formula & space group & functional & result \\
\hline
TiCuGaSi & P4/nmm & DFT-r2SCAN & R(450 nm) 52 %; R(550 nm) 47 %; R(633 nm) 46 %; R(650 nm) 47 % \\
Mg2Ni3Sn3 & P63/mcm & DFT-r2SCAN & average Bader volume of Mg 5.7 Å^3; average Bader volume of Ni 18.5 Å^3; average Bader volume of Sn 24.0 Å^3 \\